Computed values

gaseous As4, name: tetraarsenic / G0W0@ωB97X-D3(BJ)//ωB97X-D3(BJ) (remark: not checked against measurements) / ionization energy of occupied level 5, counted from the highest, degenerate levels grouped: 23.2 eV
gaseous BrCN, name: cyanogen bromide / G0W0@ωB97X-D3(BJ)//ωB97X-D3(BJ) (remark: not checked against measurements) / ionization energy of occupied level 5, counted from the highest, degenerate levels grouped: 27.1 eV / ionization energy of occupied level 6, counted from the highest, degenerate levels grouped: 29.2 eV